Simulation summary

Formula	Case	Functional	Ti-O Wiberg bond order (bond to the leaving group)	Intrinsic atomic orbital charge on the central Ti [e]	Intrinsic atomic orbital charge on the leaving O [e]
first intermediate in the aqueous cleavage of the Ti-O bond of Ti(OSiH3)2(OH)-OSiH3 (a cluster model of a silicate of Ti) by H3PO4	3 further explicit waters, etchant at 1 mol/L, a path on which the metal first binds the new group; at this point: with the bond whole and a new group other than water on the metal	ωB97M-V/SMD//B3LYP-D4	0.92	1.47	-0.86